DFT results

Task: estimate the PBEsol result for a neutral germanium-site vacancy (V_Ge) (site 3 of 3) in ZrGe3O8 in Pmmm (36-atom cell, from the pure elements).
Answer: E_form 10.60 eV

Q: What does PBE give for a neutral selenium-site vacancy (V_Se) in ordered CdS0.75Se0.25 in P-43m (32-atom cell, from the pure elements)?
A: The E_form is 2.73 eV.

Task: estimate the MACE-MPA-0+D3(BJ) (machine-learned potential) result for a neutral oxygen-site vacancy (V_O) (next to 1 Hf and 1 Zr) in ordered Hf0.75Zr0.25O2 in I-42m (24-atom cell, from the pure elements).
Answer: E_form 5.93 eV

Task: estimate the PBEsol result for a neutral oxygen-site vacancy (V_O) (next to 1 Sn and 1 Ti) in Ba2SnTiO6 in Amm2 (30-atom cell, from the pure elements) (remark: doubtful: it includes the strain energy of another functional's geometry).
Answer: E_form 3.97 eV

Task: estimate the PBEsol result for a neutral Se vacancy in WMoS3Se in R3m (24-atom cell, from the pure elements) (remark: doubtful: it includes the strain energy of another functional's geometry).
Answer: E_form 2.78 eV

Task: estimate the PET-OMat-S (machine-learned potential) result for a neutral arsenic-on-manganese antisite defect (As_Mn) in NaMnAs in P4/nmm (24-atom cell, from the pure elements).
Answer: E_form 1.04 eV

Q: What does rev-vdW-DF2 give for a neutral carbon-on-cobalt antisite defect (C_Co) in CoC2N2S2 in C2/m (28-atom cell, from the pure elements) (remark: doubtful)?
A: The E_form is 4.72 eV.

Q: What does PBE+D3(BJ) give for a neutral titanium-site vacancy (v_Ti) in TiVS4 in P-3m1 (under -2.4% of biaxial strain in the (0001) plane, 24-atom cell, from the pure elements)?
A: The E_form is 6.92 eV.

Task: estimate the r²SCAN result for a neutral In vacancy in Ac3In in P63/mmc (24-atom cell, Ac-rich).
Answer: E_form 2.01 eV

Q: What does PBEsol give for a neutral silicon-site vacancy (V_Si) (site 1 of 2) in ordered Ge0.25Si0.75O2 in P2/m (48-atom cell, from the pure elements)?
A: The E_form is 14.34 eV.

Task: estimate the optB86b-vdW result for a neutral selenium-site vacancy (V_Se) in rock-salt tin selenide in Fm-3m (32-atom cell, Se-rich) (remark: doubtful: it includes the strain energy of another functional's geometry).
Answer: E_form 2.02 eV

Task: estimate the revPBE result for a neutral hafnium-site vacancy (V_Hf) in ordered Hf0.25Zr0.75O2 in P-4m2 (48-atom cell, from the pure elements) (remark: doubtful: it includes the strain energy of another functional's geometry).
Answer: E_form 15.60 eV